With HSE06 on r2SCAN geometries, we obtain for an H atom (neighbours Ga at 1.71 Å (which has 4 O), In at 1.97 Å (5 O); nearest O at 2.42 and 2.52 Å) at an O vacancy holding one H (charge +1; as H on metal; the missing O was bonded to 2 In and 2 Ga; nearest metals Ga at 1.8 Å, In at 2.1 Å, Ga at 2.3 Å, In at 2.5 Å and In at 3.6 Å) in amorphous InGaZnO4 generated with a cooling rate of 270 K/ps (remark: such values missed their lab check, which had only other elements; a learned potential made the glass) a ²H quadrupole coupling constant C_Q of 0.076 MHz and an asymmetry parameter of the nuclear quadrupole interaction of 0.04.